Q: What does r2SCAN meta-GGA give for a Ga atom (bonded to 4 O; 3.62 Å from the defect) at an O vacancy (charge 0; the missing O was bonded to 2 In and 1 Zn; nearest metals In at 1.8 Å, In at 1.8 Å, Zn at 2.9 Å, Zn at 3.4 Å and Ga at 3.6 Å) in amorphous InGaZnO$_4$ (a-InGaZnO$_4$) (remark: such values missed their lab check; a learned potential made the glass)?
A: The quadrupole coupling C_Q of ⁷¹Ga is 16.1 MHz and the field-gradient asymmetry η is 0.27.